Ti3Al5 [Pmmm], +3% biaxial strain in the (001) plane / WC / mean density of states in a window of roughly ±0.2 eV centred on E_F: 0.612 states/eV per atom
B2 HfRu [Pm3̄m], under biaxial strain of -2% in the (110) plane / revPBE / mean density of states in a window of roughly ±0.2 eV centred on E_F: 0.221 states/eV per atom
orthorhombic BaPd₂SbBi [Pmm2], under biaxial strain of +2.4% in the (001) plane / PBE / mean density of states in a window of roughly ±0.2 eV centred on E_F: 0.569 states/eV per atom / E_strain: 7.354 meV/atom / ⟨σ_∥⟩ (tension positive): 1.827 GPa
HfVSe₂Te₂, 2D form / r²SCAN+rVV10 / mean density of states in a window of roughly ±0.2 eV centred on E_F: 0.345 states/eV per atom / spin polarization around the Fermi energy: 57.11 % / largest single-site spin moment (m_max): 1.707 Bohr magnetons